First-principles data

a pair of neutral Si and Ge atoms in vacuum (lowest electronic state found, head-on collision, by centre-of-mass energy) was studied in scalar-relativistic PBE0 (remark: not checked against measurements), where its classical turning point at 1 eV equals 1.684 Å, its classical turning point at 3 eV equals 1.597 Å, its classical turning point at 10 eV equals 1.421 Å, its classical turning point at 30 eV equals 1.190 Å, its classical turning point at 100 eV equals 0.910 Å and its classical turning point at 300 eV equals 0.694 Å.